DFT results

When potassium lithium telluride (KLiTe) (space group P4/nmm) is calculated with PET-OMAD-S (machine-learned potential), the polycrystalline shear modulus in the Voigt-Reuss-Hill approximation is 12.13 GPa, the modulus of elasticity (Hill average) is 30.15 GPa, the C11 is 38.80 GPa, the C12 is 7.95 GPa, the C13 is 13.34 GPa and the C33 is 29.29 GPa. When potassium platinum bromide (K₂PtBr₄) (space group P4/mmm) is calculated with PBEsol, the polycrystalline shear modulus in the Voigt-Reuss-Hill approximation is 6.91 GPa, the modulus of elasticity (Hill average) is 17.46 GPa, the C11 is 27.85 GPa, the C12 is 5.11 GPa and the C13 is 6.49 GPa. When zinc blende AlP (space group F4̄3m) is calculated with PBEsol, the polycrystalline shear modulus in the Voigt-Reuss-Hill approximation is 45.72 GPa, the modulus of elasticity (Hill average) is 116.7 GPa, the C11 is 127.8 GPa, the C12 is 66.37 GPa, the C44 is 59.67 GPa and the highest Γ-point phonon frequency of the simulation cell is 433.7 1/cm. We ran PBEsol on silver thallium selenide (AgTlSe₂) (space group I4̄2d) and found that its polycrystalline shear modulus in the Voigt-Reuss-Hill approximation is 12.83 GPa, its modulus of elasticity (Hill average) is 35.44 GPa, its C11 is 58.64 GPa, its C12 is 45.33 GPa, its C13 is 45.10 GPa and its C33 is 59.76 GPa. We ran PET-OMat-S+D3(BJ) (machine-learned potential) on yttrium gallium nitride (YGaN₂) (space group P4̄m2) and found that its polycrystalline shear modulus in the Voigt-Reuss-Hill approximation is 33.49 GPa, its modulus of elasticity (Hill average) is 92.58 GPa, its C11 is 227.5 GPa, its C12 is 58.50 GPa, its C13 is 109.5 GPa and its C33 is 171.1 GPa. We ran PET-OMAD-S (machine-learned potential) on rubidium thallium oxide (RbTlO₂) (space group R3̄m) and found that its polycrystalline shear modulus in the Voigt-Reuss-Hill approximation is 29.09 GPa, its modulus of elasticity (Hill average) is 77.68 GPa, its C11 is 122.7 GPa, its C12 is 75.79 GPa, its C13 is 45.91 GPa and its C33 is 128.2 GPa. We ran PBEsol on B3N2P (space group I-4m2) (+2% biaxial strain in the (100) plane) and found that its polycrystalline shear modulus in the Voigt-Reuss-Hill approximation is 238.4 GPa, its modulus of elasticity (Hill average) is 537.2 GPa, its total energy per atom referenced to zero strain is 12.74 meV atom⁻¹, its average in-plane stress (σxx + σyy)/2 (tensile > 0) is 13.05 GPa and its Voigt-Reuss-Hill Poisson ratio ν_VRH is 0.127. When MoSiC₂ (space group P4̄m2) is calculated with MACE-MPA-0 (machine-learned potential), the polycrystalline shear modulus in the Voigt-Reuss-Hill approximation is 68.84 GPa, the modulus of elasticity (Hill average) is 179.7 GPa, the C11 is 282.9 GPa, the C12 is 45.40 GPa, the C13 is 111.6 GPa and the C33 is 290.9 GPa.